Calculated properties

## ZrTiN2 [P-3m1]
HSE06 results
computed band gap: 0.0 eV

## Nb2Os [P-3m1, trigonal]
HSE12s results
computed band gap: 0.0 eV

## PdAgN2 [P63/mmc, hexagonal]
LDA results
computed band gap: 0.0 eV

## LuScCu2O2Te2 [P4mm, tetragonal], on the lattice of LuScCu2O2Se2
HSE06 results
computed band gap: 1.6 eV

## Bi2Te3-type In2Te3, +3% uniaxial strain along [11-20]
LDA results
computed band gap: 0.0 eV
observed: unstrained In2Te3 (sphalerite, high-temperature, F-43m): band gap 1.0 eV (298 K, approximate)

## ZrMoN [Pmn21]
HISS results
computed band gap: 0.0 eV

## Li2AgAsS4 [I-42m, tetragonal], +1.5% biaxial strain in the (100) plane
HSE03+SOC results
computed band gap: 2.3 eV

## SnHg3Se2Te2 [Fmm2, orthorhombic], on the lattice of SnPb3Se2Te2
MGGAC results
computed band gap: 0.0 eV

## In2GaP2As [I-4m2], -1.5% biaxial strain in the (001) plane
LDA results
computed band gap: 0.5 eV

## KAgSe [P4/nmm, tetragonal]
HSE06 results
computed band gap: 1.4 eV

## Ba2Se2S [Cmc21, orthorhombic]
PBEsol results
computed band gap: 1.5 eV

## rocksaline MgMoN2, at 6 GPa
B3PW91 results
computed band gap: 1.8 eV

## Ca2NBr [R3m]
RS-DDH results
computed band gap: 3.9 eV

## Se2S [C2, monoclinic], +1% biaxial strain in the (010) plane
r²SCAN+D3(BJ) results
remark: doubtful: it relaxed to a cell whose proportions differ from the given one's by over 8%
computed band gap: 1.4 eV

## 1T-PtS2 [P-3m1, trigonal]
rVV10 results
computed band gap: 0.3 eV
observed: band gap 0.95 eV (layer-type structure)

## NbZr2CN2 [I4mm, tetragonal]
PBEsol+DMFT results
computed band gap: 0.0 eV